{"compound": "tetragonal Zr-W compound Zr₅W₃", "space_group": "P4/mmm", "system": "at the lattice parameters of Ta₅W₃", "method": "DFT (LDA)", "DOS within ~0.2 eV of E_F [states/eV per atom]": 1.411}
{"compound": "hexagonal V₂CSb", "space_group": "P6₃/mmc", "system": "(0001)-plane biaxial strain: +4.5%", "method": "DFT-HSE06", "DOS within ~0.2 eV of E_F [states/eV per atom]": 0.508, "elastic strain energy [meV/atom]": 52.17, "⟨σ_∥⟩ (tension positive) [GPa]": 13.03}